First-principles data

InBSbAs [#156], neutral Sb_As, cell size N_atoms = 36 by GGA-PBE → DOS near EF (about ±0.4 eV) 0.112 states/eV per atom
NbWC [P4/nmm], Zr substituting for Nb, 1 in 8 by r²SCAN → substitution energy -0.92 eV
PdNiGe [Pmn21], (100) surface, 5.8 Å film by GGA-PBEsol → surface energy σ 1.57 J m-2
RhCuAl4 [I422], (100) surface, 12.0 Å film by GGA-PBEsol → DOS near EF (about ±0.2 eV) 0.433 states/eV per atom
CdCl2 [#166], free-standing 2D crystal, 3-layer slab by HSE06@PBE → electron affinity 3.90 eV
Mg2ZnO3 [#164], +3% biaxial epitaxial strain on (0001), i.e. {111} referred to the cubic parent cell by HSE03 → calculated largest spacing between adjacent energy levels near the Fermi level 4.357 eV, calculated energy gap between occupied and unoccupied states 4.357 eV
Cs5ClBr4 [#87], (100)-oriented surface, film 22.6 angstroms in thickness by GGA-PBEsol → calculated energy gap 4.08 eV
GaAlN2 [Pmn21], (100) surface, 6.3 Å film by LDA → electron affinity 3.84 eV